Simulation summary

r2SCAN + transition-state theory with r2SCAN vibrations predicts that the Si adatom on the Ir/Si-terminated (010) surface of MnP-type IrSi (without surface reconstruction) (remark: this method missed its lab check on pure metals' adatoms; the perfect crystal would probably distort at 0 K; this ideal face wouldn't be stable in equilibrium; the crystal distorts easily, so it may depend on the cell; may not be converged with the cell's size) has a log10(δD_s / cm³ s⁻¹) at 100 °C across [100], stoichiometric crystal of -34.0, a log10(δD_s / cm³ s⁻¹) at 300 °C across [100], stoichiometric crystal of -25.2 and a log10(δD_s / cm³ s⁻¹) at 400 °C across [100], stoichiometric crystal of -22.8.